r²SCAN with HSE06 band edges predicts that O-terminated diamond(100) with a NbPt2 overlayer (remark: this method failed its lab check) has an electron injection barrier of 3.77 eV and a hole injection barrier of 1.53 eV.
r²SCAN+rVV10 with HSE06 band edges gives tetragonal niobium arsenide (101)/hexagonal SrP(10-10) (remark: this method failed a lab check: a barrier's change between two metals on one substrate) an electron injection barrier of 0.20 eV and a hole injection barrier of 0.94 eV.
r²SCAN+rVV10 with HSE06 band edges gives tetragonal molybdenum disilicide (001)/orthorhombic strontium carbonate (101) (remark: this method failed a lab check: a barrier's change between two metals on one substrate) an electron injection barrier of 2.70 eV and a hole injection barrier of 3.70 eV.
r²SCAN+rVV10 with HSE06 band edges predicts that C15 ZrW2(110)/cubic RbHgF3(110) (remark: this method failed a lab check: a barrier's change between two metals on one substrate) has an electron injection barrier of -0.05 eV and a hole injection barrier of 2.28 eV.